Simulation summary

PET-OMat-S (machine-learned potential) run on (110) In4NiCa surface (Cmcm, orthorhombic), 12.7 Å thick film finished: surface formation energy = 0.67 J m-2
PBEsol run on Ir2Cr (P-62m, hexagonal), neutral antisite Ir on the Cr sublattice (Ir_Cr) (site 2 of 2), 27-atom supercell finished: electronic density of states near the Fermi level (within about 0.4 eV) = 0.925 states/eV per atom
PBEsol run on Pt4Pd4Fe (C2/m, monoclinic) finished: electronic density of states near the Fermi level (within about 0.4 eV) = 1.206 states/eV per atom, near-EF spin polarization = -4.69 %, maximum site-projected spin moment = 3.277 Bohr magnetons
SevenNet-l3i5 (machine-learned potential) run on Sc3PdGaSn (I4/mmm) finished: V/N = 20.2 Å³ per atom
PBEsol run on NiCrN2 (I-42d, tetragonal), neutral N vacancy (V_N), 32-atom supercell (remark: doubtful) finished: electronic density of states near the Fermi level (within about 0.4 eV) = 0.617 states/eV per atom, near-EF spin polarization = 20.00 %, total spin moment per cell = 2.106 Bohr magnetons, maximum site-projected spin moment = 0.979 Bohr magnetons
optB88-vdW run on SnTaHf2S8 (P3m1, trigonal), neutral antisite Sn on the Hf sublattice (Sn_Hf) (site 1 of 2), 48-atom supercell (remark: doubtful: the average over energy may be far from the value at the Fermi level itself, and can even change the other way) finished: electronic density of states near the Fermi level (within about 0.4 eV) = 0.183 states/eV per atom
vdW-DF2 run on Pt8Fe2Mn (C2/m, monoclinic) finished: electronic density of states near the Fermi level (within about 0.4 eV) = 1.022 states/eV per atom, near-EF spin polarization = -7.24 %, maximum site-projected spin moment = 3.606 Bohr magnetons
HISS run on (100) AgCa2 surface (I4/mmm, tetragonal), 5.5 Å thick film (remark: doubtful) finished: electronic density of states near the Fermi level (within about 0.2 eV) = 0.696 states/eV per atom
r²SCAN+SOC run on InAg2Sc (Fm-3m, cubic), Ag-site Zn (Zn_Ag), on 1 of 16 sublattice sites (remark: doubtful: it includes the strain energy of another functional's geometry) finished: ΔE_sub = -0.02 eV
HSE06 run on (100) PbTe2 surface (Pnnm, orthorhombic), 9.2 Å thick film finished: calculated electronic band gap = 0.00 eV
N12 run on Sn3Cu2Au (P-3m1, trigonal), neutral O interstitial defect (O_i), 36-atom supercell, referenced to the pure elements (remark: doubtful: it includes the strain energy of another functional's geometry) finished: formation energy E_f = -0.62 eV
r²SCAN run on Co3Ir3Ru (P63/m, hexagonal), Ru-site Fe (Fe_Ru), on 1 of 4 sublattice sites (remark: doubtful) finished: total spin moment per cell = 31 Bohr magnetons